Calculations on a neutral Ti-on-Mo antisite defect (Ti(Mo)) (site 1 of 2) in tungsten titanium molybdenum telluride (WTiMo2Te8) (space group No. 25) (24-atom supercell, elemental reference states) with rev-vdW-DF2 yield a formation energy of -0.6 eV.
With PBEsol, we obtain for a neutral missing O atom (v(O)) (next to 1 Sb and 2 Zn) in schafarzikite-type ZnSb2O4 (28-atom supercell, elemental reference states) a formation energy of 3.8 eV.
With PBEsol, we obtain for neutral interstitial H (H(i)) in cesium silver oxide (CsAgO) (space group No. 139) (36-atom supercell, elemental reference states) (remark: doubtful: it includes the strain energy of another functional's geometry) a formation energy of 0.6 eV.
Calculations on neutral interstitial F (F(i)) in Sn2GeSe6 (space group No. 12) (27-atom supercell, elemental reference states) with revPBE+D3(BJ) (remark: doubtful: it includes the strain energy of another functional's geometry) yield a formation energy of -1.7 eV.
With SevenNet-l3i5 (machine-learned potential), we obtain for a neutral missing Zn atom (v(Zn)) (site 2 of 3) in ordered Cd0.4Zn0.6S0.6Te0.4 (space group No. 160) (30-atom supercell, elemental reference states) a formation energy of 2.5 eV.
Calculations on a neutral missing La atom (v(La)) in B2 LaHg (32-atom supercell, Hg-rich conditions) with PET-MAD-S 1.6 (machine-learned potential) yield a formation energy of 0.6 eV.
With MACE-MPA-0+D3(BJ) (machine-learned potential), we obtain for a neutral missing S atom (v(S)) in ordered ZnS0.5Se0.5 (space group No. 160) (28-atom supercell, elemental reference states) a formation energy of 4.0 eV.
With PET-OMat-S (machine-learned potential), we obtain for a neutral Se-on-Ge antisite defect (Se(Ge)) (next to 2 S and 1 Se) in a sheet of ordered GeS0.5Se0.5 (32-atom supercell, elemental reference states) (remark: doubtful: it relaxed to a cell whose proportions differ from the given one's by over 8%) a formation energy of 1.4 eV.
Calculations on a neutral missing As atom (v(As)) (site 6 of 8) in ordered Ga0.5Al0.5As (space group No. 8) (32-atom supercell, elemental reference states) with r2SCAN (remark: doubtful: it includes the strain energy of another functional's geometry) yield a formation energy of 4.0 eV.
Calculations on a neutral In-on-Si antisite (8-fold site) in BaIn4Si3 (space group P4/mmm) (32-atom cell, from the pure elements) with PET-MAD-S 1.6 (machine-learned potential) (remark: doubtful: it relaxed to a cell whose proportions differ from the given one's by over 8%) yield a formation energy of -1.1 eV.
Calculations on a neutral Ba-on-Sr antisite in BaSrIn2O5 (space group Cc) (36-atom cell, from the pure elements) with r2SCAN (remark: doubtful: it includes the strain energy of another functional's geometry) yield a formation energy of 0.2 eV.
Calculations on a neutral As-on-Ga antisite defect (As(Ga)) (next to 4 As) in Ga2AlPAs2 (space group No. 156) (24-atom supercell, elemental reference states) with PET-OMat-S (machine-learned potential) yield a formation energy of 1.9 eV.